Computed values

## gaseous GeH(CF3), name: hydrido(trifluoromethyl)germanium
binary-encounter-Bethe (BEB) theory on G0W0 levels//ωB97X-D3(BJ) results
remark: this method missed its lab check
peak total electron-impact ionization cross section: 8.75 Å²